vacancy-compensated Ba-doped Pca2₁ Hf$_{0.5}$Zr$_{0.5}$O$_2$, Ba on 6.25% of cation sites and vacancies on 3.12% of O sites, (111) film at -2% biaxial strain, one quasi-random Hf15Zr15Ba2O62 cell, lowest unconstrained path found for polarization reversal in 32 formula units | r²SCAN (remark: not checked against measurements; the path passes a structure below both polar states) | polarisation switching barrier 15.7 meV per formula unit